DFT results

r2SCAN run on Rh3Mg2P (No. 166) finished: orbital-resolved DOS at EF for Rh 4d (eV⁻¹ per Rh atom) = 0.64, orbital-resolved DOS at EF for P 3p (eV⁻¹ per P atom) = 0.28